With WC, we obtain for a SrPtIn<sub>4</sub>(110) slab [Cmcm, #63] (8.8 Å slab) a WF of 3.08 eV.